Computed values

| Compound | Symmetry | Case | Functional | Remark | E_surf [J/m²] |
|---|---|---|---|---|---|
| IrAs2 | P2/c | (10-2) surface | r²SCAN | may be polar | 1.58 |
| V₂TeO₇(011) surface | P2₁2₁2₁, no. 19 | - | r²SCAN | - | 0.34 |
| Zr₃ON(101̄1) surface | R3̄, no. 148 | - | r²SCAN | - | 1.88 |
| AuCuSc₂(211) surface | Fm3̄m, no. 225 | - | r²SCAN | - | 1.45 |
| Al₅Ba₃KSiO₁₂Te(101) surface | P2, no. 3 | - | r²SCAN | perhaps lowered by a distortion | 1.01 |
| MgNiAl2 | P4/mmm | (103) surface, no spin | r²SCAN | - | 1.09 |
| GaTcThH₂(112) surface | Cmcm, no. 63 | - | r²SCAN | - | 1.21 |
| NbKTe₂(112̄2) surface | P6̄m2, no. 187 | - | r²SCAN+rVV10 | - | 0.54 |
| δ-Ni2Al3 | P-3m1 | (11-20) surface, no spin | r²SCAN | - | 1.88 |
| InBa₄N₂(111) surface | C2/m, no. 12 | - | r²SCAN+rVV10 | - | 0.29 |
| Cu₂BaTe₂(111) surface | Pnma, no. 62 | - | r²SCAN+rVV10 | - | 0.61 |
| Lu₂O₇C₂(100) surface | P4₂/m, no. 84 | - | r²SCAN+rVV10 | - | 0.56 |
| WTaY₅O₁₂(1̄21) surface | P1̄, no. 2 | - | r²SCAN | - | 1.24 |
| AuNa₂KO₂(011) surface | Pnnm, no. 58 | - | r²SCAN | - | 0.55 |
| VAl₂O₄(103) surface | P4₁22, no. 91 | - | r²SCAN+U | may be polar | 1.98 |
| Ga₁₅MnAs₁₅Se(101̄) surface | Cm, no. 8 | - | r²SCAN | - | 0.67 |